Task: estimate the DFT-r2SCAN result for V on Si's site with added H near the interface of nitrided SiO2 on the polar faces of 4H-SiC (3.1 Å into the 4H-SiC from interface 1, the Si face, (0001), of 4H-SiC against nitrided SiO2) (remark: one site in one model; not checked against measurements).
Answer: binding energy (positive if bound) relative to a free H atom (charge +1 before and after) 1.81 eV, binding energy (positive if bound) relative to a free H atom (charge 0 before and after) 1.40 eV, binding energy (positive if bound) relative to a free H atom (charge -1 before and after) 1.19 eV, binding energy (positive if bound) relative to a free H atom (Fermi level at the VBM of 4H-SiC) 2.39 eV, binding energy (positive if bound) relative to a free H atom (Fermi level at mid-gap of 4H-SiC) 1.40 eV and binding energy (positive if bound) relative to a free H atom (Fermi level at the CBM of 4H-SiC) 1.69 eV